r2SCAN+rVV10 predicts that YAsO₃ (space group C2/c, #15) has a shear modulus of 46 GPa and a Young's modulus of 120 GPa.
r2SCAN+U predicts that NaAg₃Bi₂Ni₄V₆O₂₄ (space group I2₁2₁2₁, #24) has a shear modulus of 45 GPa and a Young's modulus of 120 GPa.
HSE predicts that TlNi₃ScHf₃Te₈ (space group Cm, #8) (temperature: 300) has a lattice thermal conductivity in its best direction at 300 K by the Boltzmann equation in HSE06 of 0.99 W/(m K), a mean lattice thermal conductivity with one isotope of each element at 300 K by the Boltzmann equation in HSE06 of 0.69 W/(m K), a share of the heat-carrying phonons' scattering that is by four-phonon collisions at 300 K by the Boltzmann equation in HSE06 of 18.4 %, a free path beyond which half of the heat is carried at 300 K by the Boltzmann equation in HSE06 of 11.0 nm, a lattice thermal conductivity along a at 300 K by the Boltzmann equation in HSE06 of 0.99 W/(m K) and a lattice thermal conductivity along b at 300 K by the Boltzmann equation in HSE06 of 0.96 W/(m K).
r²SCAN gives intermetallic Pd₂Ag₂Zn (space group I4/mmm, #139) a volume of 15 Å³/atom.
GGA-PBEsol predicts that nickel aluminum silicide (NiAlSi) (space group F4̄3m, #216) has a phonon-limited resistivity at 300 K along the best direction of 6.51 μΩ cm, a ratio of the highest to the lowest resistivity by direction of 1.00, a phonon-limited resistivity at 77 K by Ziman's formula of 0.59 μΩ cm, a rise of the phonon-limited resistivity with temperature at 300 K of 0.409 % per K, a Drude lifetime of the electrons at 300 K of 14.1 fs and a plasma energy in PBEsol of 7.29 eV.
r²SCAN predicts that BeH2 (space group P41212) has a lattice thermal conductivity along a at 300 K by the Boltzmann equation in r2SCAN of 13.11 W/(m K), a lattice thermal conductivity along b at 300 K by the Boltzmann equation in r2SCAN of 13.11 W/(m K), a lattice thermal conductivity along c at 300 K by the Boltzmann equation in r2SCAN of 16.79 W/(m K), a free path beyond which half of the heat is carried at 300 K by the Boltzmann equation in r2SCAN of 32.9 nm, a mean lattice thermal conductivity with one isotope of each element at 300 K by the Boltzmann equation in r2SCAN of 14.34 W/(m K) and a share of the heat-carrying phonons' scattering that is by four-phonon collisions at 300 K by the Boltzmann equation in r2SCAN of 33.8 %.
GGA-PBEsol gives intermetallic CaRh₃Ga₂ (space group P6/mmm, #191) a resistivity at 300 K of 24 μΩ cm.
r2SCAN+U gives Hf3V4O16 (space group P-1) a shear modulus of 41 GPa and a Young's modulus of 102 GPa.
r²SCAN predicts that the (101̄7) BaLaSbTe surface (space group R3m, #160) has a surface energy of 0.6 J/m2.
strained cells' levels (r2SCAN, without spin-orbit coupling) gives silver copper tantalum telluride (AgCu₂TaTe₄) (space group P4̄2m, #111) (temperature: 600, bands: hse06, carriers: holes, doping: 19) a holes' deformation potential of 1.1 eV.
r2SCAN+U gives aluminum vanadium oxide (Al₂V₄O₁₃) (space group C2/m, #12) a density of 3.68 g/cm³ and an energy above competing phases of 35 meV/atom.
HSE predicts that Li2CdPO3N (space group Pmn21) has a theoretical least direct gap of 3.71 eV, a density of 4.15 g/cm³ and an energy above competing phases of 163 meV/atom.
r2SCAN's bands fitted to HSE06's (with spin-orbit coupling) gives Be₂Si₂As₃P (space group C2, #5) a band gap of the bands used, in HSE06 with spin-orbit coupling of 1.53 eV.
r2SCAN+rVV10 predicts that the (0001) surface plane of hafnium bismuth nitride (Hf₄BiN₂) (space group R3̄m, #166) has a work function of 4.6 eV.
GGA-PBEsol gives magnesium tantalum nitride (Mg₂TaN₃) (space group Cmc2₁, #36) a volume of 13 Å³/atom.
r²SCAN gives the (331) D03 Fe₃Ni surface a work function of 4.3 eV.
r2SCAN+rVV10 predicts that rubidium copper selenide (RbCuSe) (space group P6₃/mmc, #194) has a formation energy of -0.8 eV/atom.
r2SCAN+DMFT at 600 K with no U on the anions gives magnesium vanadium oxide (Mg₃VO₄) (space group P2/c, #13) a photon energy at which an insulator's absorption reaches 5 per μm by DMFT of 4.4 eV, a solar absorptance of a 200 nm film by DMFT of 2 %, an absorption coefficient at 633 nm by DMFT of 0.0 per μm, a reflectance at 633 nm by DMFT of 9 % and a gap of the paramagnet in DMFT's optics of 2.5 eV.
r²SCAN predicts that tantalum iridium indium antimonide (Ta₂Ir₂InSb) (space group I4̄2d, #122) has a theoretical least direct gap of 0.96 eV.
r2SCAN+rVV10 gives the (10-1) surface of K2Ge2Se3 (space group C2/m) a surface energy of 0.3 J/m2.
r2SCAN+U gives delafossite CuAlO₂ (space group R3̄m, #166) (temperature: 300, grain: 20) a lattice thermal conductivity in its best direction at 300 K by the Boltzmann equation in r2SCAN+U of 72.97 W/(m K), a mean lattice thermal conductivity with one isotope of each element at 300 K by the Boltzmann equation in r2SCAN+U of 62.55 W/(m K), a share of the heat-carrying phonons' scattering that is by four-phonon collisions at 300 K by the Boltzmann equation in r2SCAN+U of 8.7 %, a free path beyond which half of the heat is carried at 300 K by the Boltzmann equation in r2SCAN+U of 81.7 nm, a lattice thermal conductivity along a at 300 K by the Boltzmann equation in r2SCAN+U of 55.95 W/(m K) and a lattice thermal conductivity along b at 300 K by the Boltzmann equation in r2SCAN+U of 55.95 W/(m K). In experiments on it, the thermal conductivity is 3.5 W/(m K) (delafossite, 298 K).
r²SCAN predicts that ZnInGaAsPS (space group Cm, #8) has a theoretical band gap of 1.2 eV.
the Bethe-Salpeter equation (on r2SCAN's bands) predicts that barium platinum hafnium oxide (Ba₈PtHf₇O₂₄) (space group P3̄m1, #164) has a binding energy of the lowest singlet exciton by the Bethe-Salpeter equation of 1.890 eV, a separation of the lowest singlet from the first that isn't dark of 1540 meV and a height of the lowest singlet exciton above the lowest triplet of 379.1 meV.
Boltzmann equation in PET-MAD, on a structure that the potential relaxed and DFT didn't gives InSnSiAs (space group R3m, #160) (temperature: 300) a mean lattice thermal conductivity at 300 K by the Boltzmann equation in a learned potential of 28.30 W/(m K), a lattice thermal conductivity in its best direction at 300 K by the Boltzmann equation in a learned potential of 29.12 W/(m K), a lattice thermal conductivity in its worst direction at 300 K by the Boltzmann equation in a learned potential of 26.65 W/(m K), a ratio of the best direction's lattice thermal conductivity to the worst's at 300 K by the Boltzmann equation in a learned potential of 1.09, a mean lattice thermal conductivity with one isotope of each element at 300 K by the Boltzmann equation in a learned potential of 29.04 W/(m K) and a mean width of the phonons, as a share of their frequency, at 300 K by the Boltzmann equation in a learned potential of 0.76 %.